DFT results

V₂N (divanadium nitride) (space group #162), titanium substitutional on vanadium (Ti(V)), element-rich limits at μi = μi(pure element) or where a vacancy formation energy reaches zero, other compounds neglected / r2SCAN (remark: not checked against measurements) / solution energy (V-rich, Ti from bulk Ti) -0.58 eV / solution energy (N-rich, Ti from bulk Ti) -2.22 eV